| Compound | Case | Theory | Remark | Segregation energy at the most stable site, relative to a substitutional site in bulk NiAl (negative = favorable segregation) [eV] |
|---|---|---|---|---|
| substitutional Mo on the Al site at the Σ3 (111)[1-10] symmetric tilt grain boundary of CsCl-type NiAl | one impurity atom per 0.57 nm² | RPBE | not checked against measurements | -0.64 |